At the r²SCAN level, Au$_{4}$Co$_{16}$Ti$_{3}$Sc in P$\bar{4}$3m, no. 215 (remark: doubtful) shows a density of states within about 0.4 eV of the Fermi level of 0.920 states/eV per atom, a spin polarisation near the Fermi level of -53.70 %, a largest spin moment on one atom of 1.774 μB and an energy of mixing from TiCo4Au and ScCo4Au in the F-43m structure of -2.341 meV/atom.
According to r2SCAN+rVV10, a Cu-on-Al substitution in Heusler AlCo$_{2}$Ta (site fraction 1/8) has a density of states within about 0.4 eV of the Fermi level of 0.309 states/eV per atom, a spin polarisation near the Fermi level of 75.39 %, a net spin moment of the cell of 14 μB and a largest spin moment on one atom of 1.093 μB.
According to vdW-DF-cx, GaMn$_{2}$Ta in Fm$\bar{3}$m, no. 225 has a density of states within about 0.4 eV of the Fermi level of 0.886 states/eV per atom, a spin polarisation near the Fermi level of -70.26 % and a largest spin moment on one atom of 1.203 μB.
At the HSE06 level, neutral antisite Pd on the Ag sublattice in Ag$_{3}$Pd in P6$_{3}$/mmc, no. 194 (simulation box of 24 atoms) (remark: doubtful) shows a density of states within about 0.4 eV of the Fermi level of 0.247 states/eV per atom.
At the HSE06 level, neutral antisite Sb on the Sc sublattice in Pd$_{6}$ScSb in P4/mmm, no. 123 (simulation box of 32 atoms) shows a density of states within about 0.4 eV of the Fermi level of 0.311 states/eV per atom.
At the optB88-vdW level, a neutral Ga vacancy in BaPd3Ga4 in P4/mmm (32-atom cell) shows a density of states within about 0.4 eV of the Fermi level of 0.452 states/eV per atom.
At the HSE12s level, PtYAs in P6$_{3}$/mmc, no. 194 shows a density of states within about 0.4 eV of the Fermi level of 0.206 states/eV per atom.
According to PBEsol, Al$_{4}$Cu$_{2}$Fe in Fmmm, no. 69 has a density of states within about 0.4 eV of the Fermi level of 0.481 states/eV per atom.
According to LDA, a neutral C interstitial defect in Zn$_{8}$IrMg$_{3}$ in Cm, no. 8 (simulation box of 36 atoms) has a density of states within about 0.4 eV of the Fermi level of 0.244 states/eV per atom.
At the r²SCAN level, neutral antisite Fe on the Hf sublattice (next to 12 Fe, 3 Hf and 1 Zr) in Fe$_{8}$TaZrHf$_{2}$ in P3m1, no. 156 (simulation box of 36 atoms) shows a density of states within about 0.4 eV of the Fermi level of 0.577 states/eV per atom, a spin polarisation near the Fermi level of 5.32 %, a net spin moment of the cell of 50.32 μB and a largest spin moment on one atom of 3.104 μB.
At the r²SCAN level, a neutral Pd-site vacancy (next to 4 Cu, 6 Pd and 4 Zn) in Zn$_{2}$CuPd$_{3}$ in P4/mmm, no. 123 (simulation box of 24 atoms) shows a density of states within about 0.4 eV of the Fermi level of 0.285 states/eV per atom.
According to optPBE-vdW, Ir$_{2}$TaTi$_{5}$ in P$\bar{4}$m2, no. 115 has a density of states within about 0.4 eV of the Fermi level of 1.206 states/eV per atom.